{"formula": "gas-phase silyl group transfer between Zn(C2H5)2 and Si2Cl6 producing Zn(SiCl3)(C2H5) and SiCl3CH2CH3", "xc": "ωB97X-D3(BJ)", "ΔS_rxn at 298 K and 1 bar [J/(mol K)]": 14.9, "zero-point energy correction to the reaction enthalpy [kJ mol⁻¹]": 3.3}
{"formula": "gas-phase reaction Ta(CH3)Cl2I2 + HI → TaCl2I3 + CH4", "xc": "ωB97X-D3(BJ)", "ΔS_rxn at 298 K and 1 bar [J/(mol K)]": -33.8, "zero-point energy correction to the reaction enthalpy [kJ mol⁻¹]": 11.8}
{"formula": "the gas-phase reaction HfF(OMe)3 → Hf(OMe)3 + F", "xc": "PBE0-D3(BJ)", "remark": "not checked against measurements", "entropy of reaction at 298 K and 1 bar [J/(mol K)]": 152}
{"formula": "exchange reaction PtHCl(CO)2(g) + SiH4(g) → PtH2(CO)2(g) + SiH3Cl(g)", "xc": "ωB97X-D3(BJ)", "ΔS_rxn at 298 K and 1 bar [J/(mol K)]": 11.3, "zero-point energy correction to the reaction enthalpy [kJ mol⁻¹]": 1.8}
{"formula": "the gas-phase ligand exchange ZrCl4 + Al(C2H5)3 → Zr(C2H5)Cl3 + Al(C2H5)2Cl", "xc": "ωB97X-D3(BJ)", "ΔS_rxn at 298 K and 1 bar [J/(mol K)]": 22.1}
{"formula": "the gas-phase ligand exchange GeH4 + AlI3 → GeH3I + AlHI2", "xc": "ωB97X-D3(BJ)", "ΔS_rxn at 298 K and 1 bar [J/(mol K)]": 26.0, "zero-point energy correction to the reaction enthalpy [kJ mol⁻¹]": -0.2}
{"formula": "the gas-phase oxidative addition TaHCp2 + PH3 → TaH2(PH2)Cp2", "xc": "ωB97X-D3(BJ)", "ΔS_rxn at 298 K and 1 bar [J/(mol K)]": -177.7, "zero-point energy correction to the reaction enthalpy [kJ mol⁻¹]": 16.8}